SnThPo [I4/mmm] was studied in r²SCAN+rVV10, where its volume equals 31 Å³/atom.

Within r²SCAN+rVV10, ordered BiBr₁.₅Cl₁.₅ [R32] is found to have a hole mass in the heaviest direction of 0.42 mₑ, a holes' distance to the next band at their edge of 0.72 eV, an electrons' least distance to the next band, among the states near their edge of 0.59 eV, a holes' least distance to the next band, among the states near their edge of 0.62 eV, a mean mass of the heavier carrier of 0.51 mₑ and a ratio of the heavier carrier's mean mass to the lighter one's of 1.21.